Calculated properties

- *SiCl2N(CH3)2 → *SiClN(CH3)2 + *Cl on t-WSi2(112) (tetragonal phase, Si-terminated): RPBE//rev-vdW-DF2 activation barrier from the adsorbed reactant 0.20 eV
- ZnO (P63mc) with Al on 1.39% of the Zn sites (5.9×10²⁰ cm⁻³), periodic array of neutral dopants, at the undoped r2SCAN lattice, no spin-orbit coupling: LAK on r2SCAN geometries (remark: the same calculation in HSE06 missed its lab check) optical effective mass along c (undoped host with as many electrons in rigid bands) 0.389 m_e, optical effective mass perpendicular to c (undoped host with as many electrons in rigid bands) 0.403 m_e
- gaseous CBr2I⁺, singlet, cation of: dibromoiodomethyl radical: ωB97X-D3(BJ) C-Br distance (center to ligand) 1.802 Å, C-I distance 1.998 Å, Br-C-Br angle 119 degrees, Br-C-I angle 120 degrees
- F_i in a-In-Zn-O (In:Zn = 1:2), at a site where it rests at charge -1 as a fluoride ion, with F bonded to Zn at 2.00 Å, Zn at 2.35 Å, Zn at 2.36 Å, Fermi level at the conduction band minimum, against ½F2: r2SCAN (remark: a learned potential made the glass; not checked against measurements; one site in one model) formation energy (charge -1) -3.20 eV
- non-crystalline InGaZnO4, O atom (bonded to 1 In, 1 Ga and 2 Zn at 1.84 to 2.29 Å), defect-free, quenched sample 7: LAK on r2SCAN geometries (remark: such values missed their lab check; a learned potential made the glass) quadrupole coupling C_Q of ¹⁷O -2.47 MHz
- H/Si(111) (H-capped everywhere but the reacting site), band of the rock of GeH3 bonded to Si (mixed with the motion of the slab's own bonds; 2 modes per cell) at the reacting site after the step GeH4(g) → GeH3* + H* (at two neighbouring top atoms (bare Si and bare Si)), 1.2 nm² cell: rev-vdW-DF2 (remark: not checked against measurements; the product may have lower forms; less sure, as it couples to atoms that were held) infrared intensity (per cell, field normal to the surface) 0.0 km/mol
- clean Si(001)-(2×1) surface, εxx = εyy = +1.5%, reaction Bi (adatom) + Si (top layer) → Bi (top layer) + Si (adatom) (incorporation of an adatom), 2.44 nm² cell: rev-vdW-DF2//r2SCAN+rVV10 (remark: not checked against measurements; includes a change in the dimers' buckling and spins; includes a rearrangement of the surface) incorporation energy (negative if favourable) 0.00 eV
- Pt3 cluster on Co(0001), lowest flat-lying form: RPBE shortest Pt-Pt distance within the cluster 2.63 Å, shortest distance to a surface Co atom 2.43 Å, net Bader charge on the cluster -1.20 e, net Hirshfeld spin moment on the cluster 1.4 μB, adhesion energy against the free cluster frozen in this shape (positive if bound) 8.70 eV